the gas-phase reaction AlMe2(acac) → AlMe2 + acac, acac: acetylacetonato; PBE0-D3(BJ) (remark: not checked against measurements); bond dissociation enthalpy at 298 K 557.8 kJ/mol; reaction entropy at 298 K and 1 bar 213 J/(mol K)